r²SCAN gives Mg3TiO5 (No. 12) a computed smallest direct band-gap energy Eg,dir of 3.75 eV.

r2SCAN+rVV10 predicts that the (100) facet of Zn9Be2Mn2As2Te10 (No. 115) (remark: may be polar) has a γ_surf of 0.54 J/m^2.

r²SCAN predicts that ScFe4Be8 (No. 139) has a G-modulus of 101 GPa and a tensile modulus of 240 GPa.

r²SCAN predicts that VMnC (No. 123) has a maximum local moment m_max of 3.13 μ_B, a μ0M of 0.00 T, a spin polarization ratio at the Fermi energy (absolute value) of 0.00 % and a lowest energy among non-FM spin configurations, referenced to FM of -156 meV per magnetic atom.